Computed values

With r2SCAN+rVV10, we obtain for an α-In2Se3-type monolayer of Al2SSe2 (S-Al-Se-Al-Se from the bottom) (the polar form is the one with its fourfold metal below, uniform polarization reversal at fixed lattice, starting with the fourfold metal below and sixfold above, s is the path length over all atoms) (remark: not checked against measurements) a middle-anion height above the mean metal plane at s = 2.44 Å of -0.02 Å, a middle-anion height above the mean metal plane at s = 2.75 Å of -0.09 Å, a middle-anion height above the mean metal plane at s = 3.07 Å of -0.15 Å, a middle-anion height above the mean metal plane at s = 3.49 Å of -0.23 Å, a middle-anion height above the mean metal plane at s = 3.95 Å of -0.30 Å and a middle-anion height above the mean metal plane at s = 4.3 Å of -0.33 Å.